First-principles data

P substituting for Al at the Σ5 (210)[001] symmetric tilt grain boundary in RuAl with the CsCl structure, solute on the Al site 3.5 Å away from the interface plane, boundary area of 1.19 nm² per solute atom by r²SCAN (remark: not checked against measurements) => segregation energy from a substitutional site in bulk RuAl (negative if bound) 0.24 eV
Ru-site Ni at the coincidence interface of RuAl(110) on O-terminated α-quartz SiO2(0001), substituting on the most open Ru site, one solute atom per 1.26 nm², matched at 10:6 surface cells, rotated by 0°, SiO2 strained by 1.1% and -1% by r²SCAN (remark: not checked against measurements; an idealized interface, with no sites tried inside the SiO2; the partner has distorted; the host has moments that may be an artifact; the interface was relaxed in a higher electronic state) => segregation energy from a substitutional site in bulk RuAl (negative if bound) -0.54 eV